DFT results

## an As vacancy near the interface of Al2O3 on In0.5Ga0.5As(110), 0.6 Å into the In0.5Ga0.5As from interface 1, the upper (110) face of In0.5Ga0.5As against Al2O3, at a site bonded to 1 Al + 2 Ga + 1 In
DFT (r2SCAN) results
remark: one site in one model; includes a wider rearrangement of the stack; not converged with the cell's size; the same calculation in HSE06 missed its lab check
trap energy E$_{T}$ − E$_{V}$ for the +1/-1 transition, with respect to the In$_{0.5}$Ga$_{0.5}$As valence band: 0.14 eV